HfTi₄N₄ in I4/m, point defect Bi(Ti), 1 in 16 by DFT-LDA (remark: doubtful: it includes the strain energy of another functional's geometry) → substitution energy 8.5 eV
SrPb₄Se₅ in Immm by GGA-PBEsol → volume 29 Å³ per atom
Sc₅AlN₆ in Cmmm by PET-OMAD-S (machine-learned potential) → shear modulus (Hill average) 164.8 GPa, Young's modulus (Hill average) 389.8 GPa, Poisson's ratio (Hill average) 0.183, longitudinal speed of sound in a polycrystal 9.905 km/s, transverse speed of sound in a polycrystal 6.169 km/s, elastic Debye temperature 917.5 K
Rb2RuCl4Br2 in I4/mmm, (100) surface, 14.2 Å film by GGA-PBEsol → work function 5.8 eV
Sr₂CaPt₄Ga₃ in P4̄m2 by r2SCAN+SOC → density of states within about 0.4 eV of the Fermi level 0.461 states/eV per atom
Ta₂RuCoSi₂(112̄0) in R3̄m, 3.9 Å film by HSE → calculated band gap 0.0 eV
InRhF6 in R-3, Mn substituting for Rh, 1 in 4 by DD-RSH-CAM (remark: doubtful) → calculated widest gap near the Fermi level 6.698 eV, net spin moment of the cell 4 μB
RhCo₅Ni₄ in P1, point defect Cu(Ni) (site 2 of 4), 1 in 12 by GGA-PBEsol → density of states within about 0.4 eV of the Fermi level 1.215 states/eV per atom, spin polarisation near the Fermi level -50.66 %, net spin moment of the cell 33.99 μB, largest spin moment on one atom 1.741 μB
2H-NbSe₂ in P6₃/mmc, point defect Fe(Nb), 1 in 8 by HSE → net spin moment of the cell 4.628 μB, largest spin moment on one atom 2.837 μB
Ca2AuBi in Fm-3m, (110) surface, 7.9 Å film by LAK (remark: doubtful: it includes the strain energy of another functional's geometry) → surface energy 0.5 J/m²
Sc5Ir3 in P63/mcm, neutral Sc-on-Ir antisite, 32-atom cell by r²SCAN (remark: doubtful: the result may have an error that comes from the set-up or the analysis) → mean outward shift of the defect site's first shell of neighbours 0.098 Å
Mg3Cd4Se2Te5 in P1, Hg substituting for Cd (site 1 of 4), 1 in 8 by GGA-PBEsol → substitution energy 0.5 eV